According to r2SCANh, Reuss's bound, as under hydrostatic pressure, α-BeH2 (space group Ibam) has an incompressibility of 26 GPa.